First-principles data

Compound; Space group; Case; Theory; Result
Ba4RbSb3O; I4/mcm; -; PBE; volume 38 Å^3/atom
ReO3-type FeF3; Pm-3m; +1.6% biaxial (001) strain at constant perpendicular cell length; LDA; net spin moment 1.2 μB/atom